tetragonal V2InCuO6 (space group P4/mmm, no. 123) | GGA-PBEsol | mean atomic volume 10.5 Å3/atom